Calculated properties

With r²SCAN with HSE06 band edges, we obtain for praseodymium on the sodium site in monoclinic sodium ditellurite (C2/c) (at (0.17, 0.01, 0.71), Wyckoff 8f) (remark: further charges may be stable) a 0–0 transition energy for hole capture starting from charge state 0 of 2.37 eV, a lattice relaxation energy for hole capture by the 0 charge state of 1.10 eV, an average phonon energy for hole capture in charge state 0 of 44 meV, a lower bound on the HR factor for hole capture at charge 0 of 25.0, a classical nonradiative hole-trapping barrier (defect charge 0 before capture) of 0.37 eV and a luminescence band maximum for radiative capture of a hole by the defect with charge 0 of 1.27 eV.
With HSE06 hybrid DFT, we obtain for a selenium self-interstitial in tetragonal In5AgSe8 (P-42m) (remark: further charges may be stable) an ε(2+/0) − Ev of 0.39 eV and an Ec − ε(2+/0) of 0.79 eV.
With r2SCAN meta-GGA, we obtain for monoclinic BiNdSr2O6(11-3) surface (P21/c) (top layer 3 O, then O, from the bulk band edges) (remark: 4f levels left out) a VBM depth below vacuum of 6.30 eV.
Calculations on the (100) surface of CrThS3 (Pnma) (ending in 2 S over Th and S, from the bulk band edges) with HSE06 hybrid DFT yield a VBM depth below vacuum of 5.12 eV.